Q: What does r2SCAN ΔSCF on r2SCAN+rVV10 geometries give for a surface Ru atom (bonded to 6 Al and 4 Ru, and to I of the adsorbate; 0.1 Å above the adsorbate-free surface's top heavy atom; one of 2 alike) beside reacted HI (split into I (on Ru) and H (on Ru)) on clean RuAl(110) (adsorption density 1.00 nm⁻²) (remark: its lab check passed, but had no case like this; other products may be lower)?
A: The ΔBE(Ru 3d5/2) vs. the substrate peak is 0.04 eV, the initial-state term of ΔE_B(Ru 3d5/2) relative to the substrate line is 0.15 eV and the final-state (screening) contribution to the Ru 3d5/2 binding energy shift from the substrate line is -0.11 eV.